Computed values

## Sr<sub>5</sub>Sn<sub>3</sub> (space group P6<sub>3</sub>/mcm), wavelength: 633, thickness: 10
r2SCAN, from the optical spectrum results
Drude plasma frequency: 1.02 eV

## MgHf3N4 (space group Pm-3m)
r2SCAN, from the optical spectrum results
Drude plasma frequency: 6.70 eV

## BiSc<sub>4</sub>Te<sub>3</sub> (space group I4/mmm)
r2SCAN+rVV10, from the optical spectrum results
Drude plasma frequency: 4.17 eV

## Sc<sub>2</sub>ZnN (space group P6<sub>3</sub>/mmc)
r2SCAN, from the optical spectrum results
Drude plasma frequency: 3.18 eV

## ThAuSi (space group P-6m2)
r2SCAN, from the optical spectrum results
Drude plasma frequency: 3.47 eV

## Pd<sub>5</sub>Ag<sub>2</sub>Sn (space group I4/mmm)
r2SCAN, from the optical spectrum results
Drude plasma frequency: 3.34 eV

## MoOs3 (space group P63/mmc), wavelength: 633, thickness: 10
r2SCAN, from the optical spectrum results
Drude plasma frequency: 6.60 eV

## CdSn<sub>2</sub>As<sub>2</sub> (space group R-3m)
r2SCAN+rVV10, from the optical spectrum results
Drude plasma frequency: 5.07 eV

## Ho<sub>2</sub>ZnSb<sub>4</sub> (space group P-4m2)
r2SCAN+rVV10, from the optical spectrum results
Drude plasma frequency: 4.73 eV

## LaFe2Ge2 (space group I4/mmm)
r2SCAN, from the optical spectrum results
Drude plasma frequency: 3.63 eV

## Sr<sub>3</sub>Mg<sub>2</sub>In (space group P-3m1)
r2SCAN, from the optical spectrum results
Drude plasma frequency: 3.23 eV

## SrBiMn<sub>2</sub>O<sub>6</sub> (space group I4mm)
r2SCAN+rVV10, from the optical spectrum results
Drude plasma frequency: 3.31 eV

## HfPd<sub>2</sub>Cd (space group Fm-3m)
r2SCAN, from the optical spectrum results
Drude plasma frequency: 5.68 eV

## Y<sub>2</sub>BiO<sub>2</sub> (space group I4/mmm)
r2SCAN+rVV10, from the optical spectrum results
Drude plasma frequency: 4.85 eV

## Zr2NiGe2 (space group C2/m)
r2SCAN, from the optical spectrum results
Drude plasma frequency: 2.68 eV

## Nd<sub>2</sub>BiO<sub>2</sub> (space group I4/mmm), wavelength: 633, thickness: 10
PBEsol, from the optical spectrum results
Drude plasma frequency: 4.29 eV

## Nb4AlC3 (space group P63/mmc)
r2SCAN, from the optical spectrum results
Drude plasma frequency: 3.06 eV

## LiMn<sub>2</sub>Ni<sub>9</sub> (space group P4/mmm)
r2SCAN, from the optical spectrum results
Drude plasma frequency: 4.60 eV

## Sc<sub>7</sub>In<sub>3</sub> (space group Immm), wavelength: 633, thickness: 10
PBEsol, from the optical spectrum results
Drude plasma frequency: 2.18 eV

## MgPd<sub>5</sub>Te (space group P4/mmm)
r2SCAN, from the optical spectrum results
Drude plasma frequency: 3.38 eV

## CrB-type YGe
r2SCAN, from the optical spectrum results
Drude plasma frequency: 3.85 eV

## Nb<sub>3</sub>Zn<sub>3</sub>N (space group Fd-3m)
r2SCAN, from the optical spectrum results
Drude plasma frequency: 2.19 eV

## Mn<sub>2</sub>FeSi (space group F-43m), wavelength: 633, thickness: 10
r2SCAN, from the optical spectrum results
Drude plasma frequency: 1.69 eV

## Ti<sub>5</sub>CuGa<sub>3</sub> (space group P6<sub>3</sub>/mcm)
r2SCAN, from the optical spectrum results
Drude plasma frequency: 2.16 eV

## In<sub>5</sub>Te<sub>3</sub> (space group Cmcm)
r2SCAN+rVV10, from the optical spectrum results
Drude plasma frequency: 2.78 eV

## Ti<sub>6</sub>MoCo<sub>5</sub> (space group Immm)
r2SCAN, from the optical spectrum results
Drude plasma frequency: 3.38 eV

## Hf<sub>5</sub>CrSb<sub>2</sub> (space group I4/mcm)
r2SCAN, from the optical spectrum results
Drude plasma frequency: 2.26 eV

## Ti8C3N4 (space group R-3m)
r2SCAN, from the optical spectrum results
Drude plasma frequency: 3.80 eV

## Rh<sub>2</sub>ZrSi (space group Cmcm)
r2SCAN, from the optical spectrum results
Drude plasma frequency: 3.70 eV

## CaCu<sub>2</sub>In (space group Fm-3m)
r2SCAN, from the optical spectrum results
Drude plasma frequency: 6.46 eV

## La<sub>4</sub>GeP<sub>2</sub> (space group Cmcm)
r2SCAN, from the optical spectrum results
Drude plasma frequency: 2.02 eV

## Hf<sub>2</sub>Se (space group Pnnm), wavelength: 633, thickness: 10
r2SCAN+rVV10, from the optical spectrum results
Drude plasma frequency: 2.72 eV